First-principles data

r2SCAN with HSE06 band edges predicts that substitutional In (InSi) in silicon (remark: further charges may be stable) has a transition level above valence band (0/-1) of 0.24 eV and a transition level below conduction band (0/-1) of 0.91 eV. When Si (Fd-3m) is measured, the defect level above the valence band is 0.16 eV (for In, deep acceptor) and the defect level above the valence band is 0.153 eV (for In, acceptor, thermal ionization energy).
HSE06 hybrid DFT predicts that F on S's site in Mg4Te3S [Pmn21] has a transition level above valence band (+1/0) of 2.35 eV, a transition level below conduction band (+1/0) of 0.99 eV, a transition level above valence band (0/-1) of 2.41 eV and a transition level below conduction band (0/-1) of 0.93 eV.
r2SCAN with HSE06 band edges gives a H interstitial defect (Hᵢ) in potassium disilicate [#9] a transition level above valence band (+1/0) of 4.04 eV and a transition level below conduction band (+1/0) of 2.12 eV.
HSE06 hybrid DFT gives the O-vacancy pair (ON–VB) in c-boron nitride a transition level above valence band (+1/0) of 0.63 eV, a transition level below conduction band (+1/0) of 5.17 eV, a transition level above valence band (0/-1) of 2.22 eV, a transition level below conduction band (0/-1) of 3.57 eV, a transition level above valence band (-1/-2) of 2.90 eV and a transition level below conduction band (-1/-2) of 2.90 eV.
HSE06 hybrid DFT gives Zn on Al's site next to a vacancy of Al in wurtzite AlN [P63mc] (remark: Zn_Al–v_Al(-4) may not be converged; Zn_Al–v_Al can rearrange into a lower defect) a transition level above valence band (-3/-4) of 3.51 eV and a transition level below conduction band (-3/-4) of 2.09 eV.
r2SCAN+rVV10 with HSE06 band edges gives a Cd-on-Te antisite defect (CdTe) in CdBeTe₂ [#122] a transition level above valence band (-1/-2) of 2.35 eV and a transition level below conduction band (-1/-2) of 0.38 eV.
r2SCAN+rVV10 with HSE06 band edges gives a missing S atom (VS) in CdZn₄Te₄S [#44] a transition level above valence band (+2/0) of 0.41 eV, a transition level below conduction band (+2/0) of 1.60 eV, a transition level above valence band (0/-1) of 1.57 eV, a transition level below conduction band (0/-1) of 0.44 eV, a transition level above valence band (-1/-2) of 1.63 eV and a transition level below conduction band (-1/-2) of 0.38 eV.
HSE06 hybrid DFT gives interstitial O in Mg3ZnO4 [P-43m] a transition level above valence band (+1/0) of 0.37 eV, a transition level below conduction band (+1/0) of 4.08 eV, a transition level above valence band (0/-2) of 3.88 eV and a transition level below conduction band (0/-2) of 0.58 eV.
DD-RSH-CAM gives a missing H atom (VH) in Cs₃B₆H₁₂Se₄Br [#186] (Wyckoff 6c, x = 0.43, y = 0.57, z = 0.8) a transition level above valence band (+1/0) of 3.32 eV, a transition level below conduction band (+1/0) of 3.82 eV, a transition level above valence band (0/-1) of 5.24 eV and a transition level below conduction band (0/-1) of 1.89 eV.
HSE06 hybrid DFT predicts that a Li-on-Sr substitution (LiSr) in SrSc₂S₄ [#62] (remark: further charges may be stable) has a transition level above valence band (+1/-1) of 0.06 eV and a transition level below conduction band (+1/-1) of 2.27 eV.
r2SCAN with HSE06 band edges predicts that a Cr-on-Zn substitution (CrZn) in Zn₃Se₂S [#9] (4a position with (x, y, z) = (0.02, 0.42, 0.01)) has a transition level above valence band (+2/+1) of 0.05 eV, a transition level below conduction band (+2/+1) of 2.62 eV, a transition level above valence band (+1/0) of 0.91 eV, a transition level below conduction band (+1/0) of 1.76 eV, a transition level above valence band (0/-1) of 2.18 eV and a transition level below conduction band (0/-1) of 0.49 eV.
r2SCAN+rVV10 with HSE06 band edges gives Ge vacancy in Cu2HgGeTe2Se2 [C2] (remark: further charges may be stable) a transition level above valence band (+2/0) of 0.01 eV and a transition level below conduction band (+2/0) of 0.41 eV.
HSE06 hybrid DFT predicts that a missing Sn atom (VSn) in 2H-tin disulfide (remark: further charges may be stable) has a transition level above valence band (+4/+2) of 0.99 eV, a transition level below conduction band (+4/+2) of 1.32 eV, a transition level above valence band (+2/0) of 1.00 eV, a transition level below conduction band (+2/0) of 1.32 eV, a transition level above valence band (0/-2) of 2.17 eV and a transition level below conduction band (0/-2) of 0.15 eV.
r2SCAN with HSE06 band edges predicts that Zr on Y's site in YAlF6 [Fm-3m] has a transition level above valence band (+1/0) of 7.25 eV, a transition level below conduction band (+1/0) of 2.31 eV, a transition level above valence band (0/-1) of 9.25 eV and a transition level below conduction band (0/-1) of 0.31 eV.
HSE06 hybrid DFT gives a missing Ta atom (VTa) in Rb₂CuTaSe₄ [#70] (remark: further charges may be stable) a transition level above valence band (+1/0) of 1.26 eV, a transition level below conduction band (+1/0) of 1.65 eV, a transition level above valence band (0/-1) of 1.53 eV and a transition level below conduction band (0/-1) of 1.38 eV.
HSE06 hybrid DFT gives the Cl-H pair (Cl_C–Hᵢ) in 4H-silicon carbide (remark: Cl_C–H_i(+4) may not be converged) a transition level above valence band (+4/+2) of 0.10 eV and a transition level below conduction band (+4/+2) of 3.04 eV.